Simulation summary

LAK on r2SCAN geometries predicts that an O atom (bonded to 3 In and 1 Zn; 3.90 Å from the defect) at an O vacancy (charge +2; the missing O was bonded to 2 In and 2 Zn; nearest metals In at 2.0 Å, In at 2.2 Å, Zn at 2.6 Å, Zn at 2.9 Å and Zn at 3.1 Å) in amorphous InGaZnO_x (In/Ga/Zn molar ratio 3/1/1) (remark: such values missed their lab check; a learned potential made the glass; includes a lasting rearrangement of the glass) has a ¹⁷O quadrupole coupling C_Q (eQV_zz/h) of 2.95 MHz.

DFT (PBEsol) gives the band of the rock of CH3 bonded to Al (mixed with the rock of CH3 bonded to Al and Mo; the higher in wavenumber of 2 such; one mode per cell) at the reacting site after the step AlHMe2 → AlMe2* + H* on Mo(110) (clean) (cell covering 1.1 square nanometres) (remark: such values missed their lab check in r2SCAN+rVV10; the product may have lower forms) a harmonic vibrational wavenumber ν̃ of 661 cm-1.

r2SCAN+rVV10 gives adsorbed NF₃ on bare Ta(110) (molecular adsorbate, areal density 0.81 nm⁻²) (remark: this method missed its lab check; at best metastable, as a reacted form is lower in r2SCAN+rVV10) an electronic adsorption energy ΔE_ads, exothermic negative of -0.35 eV.

r2SCAN+rVV10 on rescaled rev-vdW-DF2 geometries gives in-diffusion of B at ferromagnetic Ni(100) (1.8 × 10¹⁴ B atoms/cm², migration from the most favorable site no deeper than 2.15 Å to the most favorable one 2.15–4.3 Å deep) (remark: not checked against measurements; a host atom moved far off its site; a whole plane shifted sideways, so it may depend on the slab's size; the saddle leads to a state with a displaced host atom; not the effective barrier, as the route passes a lower minimum that would trap the atom) a transition-state energy relative to the initial state, excluding zero-point energy of 1.65 eV.

r2SCAN with half a core hole predicts that the mean spectrum of 8 random O atoms in non-crystalline In-Zn oxide of metal composition In:Zn = 1:2 (non-defective cell, melt-quench realization 3, spectrum broadened by 1 eV, photon energies calibrated using the experimental ZnO peak) (remark: not checked against measurements; a learned potential made the glass) has an oxygen K-edge photoabsorption cross section at peak 1 of 2 of 1.04 Mb and a peak absorption cross section at the oxygen K edge (2nd peak out of 2) of 0.88 Mb.

B2GP-PLYP-D3(BJ)//ωB97X-D3(BJ) gives the gas-phase dissociation YH(NEtMe)2 → Y(NEtMe)2 + H (remark: not checked against measurements) a bond dissociation energy at 0 K of 2.97 eV.

r2SCAN+rVV10 predicts that an isolated gold adatom on the (0001) surface of cobalt subjected to 3% tensile biaxial strain (remark: this method missed its lab check on metal adatoms) has an adatom binding energy relative to the free atom (negative = bound) of -3.625 eV.

rev-vdW-DF2 on r2SCAN+rVV10 geometries gives the reaction Si-O + H2O → Si-OH + H-O of one molecule with one Si-O bond in amorphous phase of TiSi₂O₆ (one representative bond, r = 1.61 Å, attacked atom Si (neighbors O ×4), leaving atom O (neighbors Si ×1, Ti ×1, bond angle 139°)) (remark: the same calculation in r2SCAN+rVV10 missed its lab check on reaction energies; a learned potential made the glass; other bonds change too; the search is unsure in glasses with a metal; the attacked bond doesn't fully break; counted from a lower form of the glass) a reaction energy relative to the gas-phase molecule and the pristine glass (negative = exothermic) of 0.21 eV.

HISS gives the Ga_P defect in GaP (total spin moment of 2 μB in the 0 charge state and 1 μB in the -1 charge state) (remark: the spin is unsure; such values missed their lab check) a luminescence band width at 0 K for capture of a hole by the defect with charge -1 of 0.19 eV.

r2SCAN+rVV10 on r2SCAN geometries gives an interstitial Ir atom in normal-density a-SiO₂ generated by bond switching (E_F halfway between the valence and conduction band edges) (remark: not checked against measurements; the glass is a bond-switching model) a thermodynamically stable charge state of 0.00 e.

RPBE on r2SCAN+rVV10 geometries predicts that single Y atom on freestanding pristine monolayer InSe (remark: the same calculation in r2SCAN+rVV10 missed its lab check; a lower state that displaces an atom of the sheet isn't counted) has a binding strength at the deepest site, measured from the isolated atom (positive if bound) of 3.03 eV.

RPBE//rev-vdW-DF2 gives splitting of chemisorbed Pt(CO) into a platinum adatom and adsorbed CO on Pt(111) an activation energy (E_a) relative to the adsorbed reactant state of 0.84 eV.

r2SCAN meta-GGA gives the Hᵢ–Oᵢ complex in monoclinic HfO₂ (total spin moment of 1 μB in the 0 charge state and 0 μB in the -1 charge state) (remark: one charge is never the lowest (negative U); from an extrapolated curve; such values missed their lab check) a relaxation energy in charge state 0, from the equilibrium geometry of charge state -1 of 1.18 eV and a mean number of phonons emitted (Huang–Rhys factor) on relaxing in charge state 0 from the charge -1 geometry of 36.

HSE06 hybrid DFT predicts that the Ptᵢ defect in GaSb has a shortest Pt–Ga bond length, q = 0 of 2.53 Å.

DD-r2SCAN gives the Ag_Zn–Li_Zn complex in ZnO (ground-state configuration in each charge state) (remark: not checked against measurements) an algebraically smallest eigenvalue of P_ij, the elastic dipole tensor, in the -1 charge state with E_F at the valence-band edge (positive if the crystal expands) of -0.2 eV, an intermediate principal double-force moment of the defect (elastic dipole, positive = expansive), charge -1, Fermi level at the top of the valence band of 2.0 eV and a largest principal value of the elastic dipole tensor in charge state -1 with the Fermi level at the VBM (positive for lattice expansion) of 5.1 eV.

LAK on r2SCAN geometries gives an In atom (bonded to 5 O; 3.96 Å from the defect) at an O vacancy holding one H (charge +1; as H on metal; the missing O was bonded to 2 In, 1 Ga and 1 Zn; nearest metals Ga at 1.7 Å, In at 2.2 Å, In at 2.5 Å, Zn at 2.5 Å and Ga at 3.2 Å) in amorphous In-Ga-Zn oxide (In:Ga:Zn = 2:1:3) (remark: such values missed their lab check, which had only other elements; a learned potential made the glass) a ¹¹⁵In NMR quadrupolar coupling parameter C_Q of 281 MHz.

r2SCAN meta-GGA predicts that a Ga atom (bonded to 4 O; 3.75 Å from the defect) at an O vacancy holding one H (charge +1; as H on metal; the missing O was bonded to 2 Ga and 1 Zn; nearest metals Ga at 1.7 Å, Zn at 2.1 Å, Ga at 2.4 Å, Zn at 3.5 Å and Zn at 3.6 Å) in amorphous In-Ga-Zn oxide (In:Ga:Zn = 1:1:2) (remark: not checked against measurements; a learned potential made the glass; without the cell's charged background, about 0.2 eV higher per unit of positive charge; with the core hole its sign may differ) has an initial-state ΔBE(Ga 1s) vs. the Ga mean in the defect-free film of 0.27 eV and a Ga 1s binding energy shift in the initial-state approximation, relative to the same atom without the defect of -0.02 eV.

PBEsol (partly with r2SCAN force constants) + T-matrix and Boltzmann transport gives the Co_C defect in 3C-SiC (F-43m, no. 216) (1×10²⁰ defects per cm³, +2 charge state, spin 1/2, Co relaxed to an interstitial-like position next to its vacated site, excluding scattering by free carriers) (remark: the same calculation in r2SCAN missed its lab check on dopants that give free carriers; the defect's scattering is probably a little low; leaves out scattering by the defect's spin or reorientation; may not be converged in the phonon mesh; from a small supercell, whose images affect the defect strongly; the force constants are rough; sensitive to a small gap between the defect's levels) a lattice thermal conductivity at 300 K with a boundary scattering length of 20 nm of 24.8 W/m-K, a lattice thermal conductivity at 300 K with a boundary scattering length of 100 nm of 44.9 W/m-K and a lattice thermal conductivity at 300 K with a boundary scattering length of 1000 nm of 65.9 W/m-K.

HSE06 hybrid DFT predicts that Mn on Zr's site in monoclinic ZrO2 (P21/c) (charge +1, spin 2, about C1 symmetry, nucleus: Mn with 6 O at 1.83 to 2.05 Å, part of the defect and with the most spin) has an atomic spin population (Voronoi partitioning) of 2.993 electrons, a spin-up minus spin-down s occupation in the atom's PAW sphere of 0.016 electrons, a site-projected net spin of p character (PAW sphere) of 0.024 electrons and a d-projected spin magnetization within the atom's PAW sphere of 2.945 electrons.

r2SCAN meta-GGA predicts that the Sr_Hf–Y_Zr complex in ordered Hf₀.₅Zr₀.₅O₂ (Pc, no. 7) (polar orthorhombic, layer-by-layer Hf/Zr ordering on (001), defect charge -1) (remark: such values missed their lab check) has a defect-induced change in the 1s binding energy of one oxygen atom 1.6 Å from the center of the defect (initial-state model, relative to the perfect crystal) of 2.68 eV, a defect-induced change in the 1s binding energy of one oxygen atom 2.0 Å from the center of the defect (initial-state model, relative to the perfect crystal) of -0.56 eV, a defect-induced change in the 1s binding energy of one oxygen atom 2.2 Å from the center of the defect (initial-state model, relative to the perfect crystal) of -0.50 eV, a defect-induced change in the 1s binding energy of one oxygen atom 2.7 Å from the center of the defect (initial-state model, relative to the perfect crystal) of -0.52 eV, an initial-state ΔE_B(O 1s), defective minus perfect crystal, for a single atom 2.8 Å from the defect centre (lower signed value of 2 site types there) of -0.46 eV and an initial-state chemical shift of the oxygen 1s binding energy, referenced to the perfect lattice, for the atom with the higher value of 2 distinct kinds lying 2.8 Å from the centre of the defect of 2.35 eV.

PBEsol with spin-orbit coupling gives single-layer TaOCl₂ with the NbOI₂-type structure (optimized after seeding polar displacements) (remark: not checked against measurements; it has no polar well) a VBM energy at S with the top-side vacuum level set to zero of -5.607 eV and an E_CBM at Y w.r.t. the vacuum above the top surface of -4.842 eV.

DD-PBE0 on HSE06 geometries gives the Cr_Sn defect in rutile SnO₂ (charge +2, spin 1, about C2v symmetry, nucleus: Sn with 6 O at 2.02 to 2.24 Å, 3.58 Å from the atom with the most spin, mean of 2 alike) (remark: the isotropic part lacks core polarization) an isotropic component of the tin-119 hyperfine tensor of -26.0 MHz and an anisotropic ¹¹⁹Sn hyperfine coupling constant b (A∥ = a + 2b) of -0.83 MHz.

HSE06 hybrid DFT predicts that the Zr_C defect in diamond (C) (net charge +1, electron spin 1/2, roughly Cs local symmetry) has a total carbon spin population of 0.84 electrons and a total zirconium spin population of 0.16 electrons.

PBEsol on r2SCAN+rVV10 geometries gives a shorted capacitor of polar (Pca21) Hf0.5Zr0.5O2 (111) between Ir(111) electrodes (6 cation planes thick, ordered alloy, fcc Ir strained to fit the film, abrupt single-domain model, polarization counted from cubic fluorite, with 1/2 H added for each outermost cation at its top interface) (remark: not checked against measurements; such voltages were far off in lab checks, mostly with the wrong sign) a built-in voltage V_bi (top minus bottom electron barrier, D = 0) of -0.09 V.

r2SCAN+rVV10 predicts that initially adsorbate-free CoSi₂(111) with an outermost Si-Co-Si trilayer, bearing 12.8 adsorbed Br atoms per nm² (simulation cell with a 1.10 nm² cross-section parallel to the surface) (remark: a rebuilt layer, which a real surface needn't reach; from a provisional projection) has a back-bond strength as mean ICOHP before modification, Si–Co bonds that stay intact at surface Si bonding to 1 added Br of -2.43 eV and a mean ICOHP of the intact Si–Co back bonds after modification, for surface Si bonded to 1 added Br of -1.76 eV.

HSE06 hybrid DFT gives an O vacancy with 2 N in place of 2 O beside it near the interface of amorphous SiO2 on β-Ga2O3(-201) (site 1.0 Å deep in the β-Ga₂O₃ layer from interface 1) (remark: one site in one model; this method missed its lab check) an isotropic part of the 14N hyperfine tensor at the atom with the largest spin, charge state +4 of 13.6 MHz.

G0W0@ωB97X-D3(BJ)//ωB97X-D3(BJ) gives gaseous ZnEt2(OMe2) (name: (dimethyl ether)diethylzinc) (remark: not checked against measurements) a BE of occupied level 8 (levels counted from the highest, degeneracies grouped) of 13.9 eV, a BE of occupied level 9 (levels counted from the highest, degeneracies grouped) of 13.9 eV, a BE of occupied level 10 (levels counted from the highest, degeneracies grouped) of 14.0 eV, a BE of occupied level 11 (levels counted from the highest, degeneracies grouped) of 14.4 eV, a BE of occupied level 12 (levels counted from the highest, degeneracies grouped) of 14.5 eV and a BE of occupied level 13 (levels counted from the highest, degeneracies grouped) of 14.8 eV.

r2SCAN meta-GGA gives N at the Rh(111)/α-quartz SiO₂(0001) coincidence interface with O-terminated SiO₂ (solute coverage 1 atom per 0.81 nm², 13:4 coincidence cell, 13.9° rotation, SiO₂ strained -1.5% and -1.5%) (remark: this method missed its lab check; an idealized interface, with no sites tried inside the SiO2; the host has moments that may be an artifact; the fracture surfaces are metastable; the bare oxygen-rich face may have a lower form) a ΔW_sep per solute atom (Rice-Wang), solute on the Rh fracture surface, negative for embrittlement of -1.11 eV and a change in work of separation per unit area (solute on the Rh fracture surface) of -0.22 J/m2.

rev-vdW-DF2 predicts that the band of the symmetric N-H stretch of NH2 bonded to N and Ru (one mode per cell) at the reacting site after the step N2H4 → NHNH2* + H* (N2H4 dissociates at a bond to H) on Ru(0001) (clean) (cell covering 1.0 square nanometres) (remark: not checked against measurements; the product may have lower forms) has an IR intensity per cell from the dynamic dipole normal to the surface of 1.2 km/mol.

ωB97M-V/C-PCM//B3LYP-D4 gives aqueous-phase scission of the tungsten–oxygen bond in WO₂(OH)-OWO₂OH (a molecular model for WO₃) by the HF₂⁻ ion (3 additional explicit H₂O, etchant at 1 mol L⁻¹, path starting with binding of the new group at the metal center) (remark: this method missed its lab check; the metal has fewer neighbors than in many solids, so may react far more easily than its film; the metal may hold too few waters; ωB97M-V's barriers on metals are below measured ones; forms with a further bridge, which can be much lower, were left out) a maximum Gibbs energy rise from the reactants or any minimum to a later transition state at 25 °C of 56.7 kJ mol⁻¹ and a log10 of the Eyring rate constant per bond (s⁻¹) at 25 °C and 1 M etchant of 2.9.

rev-vdW-DF2//r2SCAN+rVV10 predicts that initially bare cubic TaN(100), after adsorbing 2.6 H per nm² (0.77 nm² cell) (remark: r2SCAN+rVV10's magnetism here may be an artefact; the starting surface has a lower form) has a work function of 4.36 eV and a work-function difference, modified minus unmodified surface of 0.84 eV.

LAK on r2SCAN geometries predicts that an In atom (bonded to 6 O; 3.28 Å from the defect) at an O vacancy holding one H (charge -1; as H on metal; the missing O was bonded to 1 In, 1 Ga and 1 Zn; nearest metals Ga at 1.5 Å, In at 1.9 Å, Zn at 2.4 Å, Ga at 3.4 Å and Ga at 3.6 Å) in amorphous InGaZnO_x (In/Ga/Zn molar ratio 2/1/1) (remark: such values missed their lab check, which had only other elements; a learned potential made the glass; it may ionize in a larger cell; metals trap two of the electrons, and in HSE06 such forms are almost never as stable as charge +1) has a ¹¹⁵In NMR quadrupolar coupling parameter C_Q of 211 MHz.